Simulation summary

| formula | space group | theory | result |
|---|---|---|---|
| C6H12CaO12S2 | P-1, no. 2 | r2SCAN+rVV10 | conduction-band effective mass at 2° to the b direction 5.8 m_0; effective mass mn* for electrons 4° away from the a axis 7.9 m_0; conduction-band effective mass at 4° from the normal to the (001) plane 29 m_0 |
| Fr5NbO4F2 | Amm2, no. 38 | r2SCAN+rVV10 | electron effective mass along b 0.40 m_0; electron effective mass me* along the c direction 0.43 m_0; conduction-band effective mass along a 0.45 m_0 |
| C14H14N4 | P-1, no. 2 | r2SCAN+rVV10 | electron effective mass at 20° from the normal to the bc plane 3.7 m_0; electron effective mass at 10° from [011] 5.3 m_0; electron effective mass at 24° from [01−1] 22 m_0 |
| Tl2AgPSe4 | I-4, no. 82 | r2SCAN+rVV10 | me* (∥ ab) 0.73 m_0; electron effective mass me* along the c direction 0.47 m_0 |
| Ba6P3Br2Cl | P-3m1 | r2SCAN+rVV10 | me* (∥ ab) 0.48 m_0; electron effective mass me* along the c direction 0.49 m_0 |
| Ba2LaBiO6 | C2/m, no. 12 | r²SCAN | electron effective mass at 16° from the normal to the bc plane 0.45 m_0; effective mass of electrons at an angle of 16° to the crystallographic c axis 0.53 m_0; electron effective mass along b 0.53 m_0 |
| LiThNSe | R-3m, no. 166 | r²SCAN | me* (∥ ab) 0.72 m_0; electron effective mass me* along the c direction 0.52 m_0 |
| PbSn2Se2S | Fmm2, no. 42 | r2SCAN+rVV10 | electron effective mass along b 0.15 m_0; conduction-band effective mass along a 0.16 m_0; electron effective mass me* along the c direction 0.17 m_0 |
| Na2ZrGeS5 | Cmc21, no. 36 | r²SCAN | conduction-band effective mass along a 0.19 m_0; electron effective mass me* along the c direction 0.67 m_0; electron effective mass along b 3.5 m_0 |
| Li2SiO3 | Cmc21, no. 36 | r²SCAN | electron effective mass me* along the c direction 0.52 m_0; electron effective mass along b 0.56 m_0; conduction-band effective mass along a 0.63 m_0 |
| CsLiTiBr6 | P312, no. 149 | r2SCAN+rVV10 | me* (∥ ab) 5.1 m_0; electron effective mass me* along the c direction 40 m_0 |
| La5Mg2Mn3O15 | P-1 | r2SCAN+U | effective mass mn* for electrons 2° away from the a axis 3.0 m_0; electron effective mass at 4° from [1−1−1] 5.3 m_0; electron effective mass at 3° from [01−1] 8.3 m_0 |